According to r²SCAN, Al5GaZn2 (No. 63) has a real permittivity ε′ at 633 nm of -24 and a dielectric loss factor ε″ at 633 nm wavelength of 32.

According to r²SCAN, InCa2Ge (No. 38) has a Ge 4p PDOS per atom integrated over occupied states of 3.7 and a centroid of the occupied Ge 4p PDOS (EF = 0) of -1.74 eV.

According to r2SCAN+rVV10, Rb2O2Br2 (No. 164) has an E_form of -1.30 eV per atom.

At the r2SCAN+rVV10 level, PtSe2 (Pbca) shows a b-axis electron effective mass of 0.40 m_0, a me* along a of 0.55 m_0 and an electron effective mass me* along the c direction of 0.83 m_0.